Within r2SCAN, Nb₂Co₂In (Cmmm, No. 65) is found to have a critical temperature for antiferromagnetic order of 201 K and a Weiss temperature of -132 K.